According to HSE06 at r²SCAN's lattice, the (Al$_\text{Mg}$–H$_\text{i}$) defect complex in periclase (magnesium oxide) (charge state 0, Cs symmetry) has a mean bond length d_H–Mg from the defect H to its 3 nearest Mg atoms (78-atom host supercell, 1×1×1 k-mesh) of 1.751 Å and a minimum Al-O bond distance at the defect in the 78-site cell with one k-point of 1.792 Å.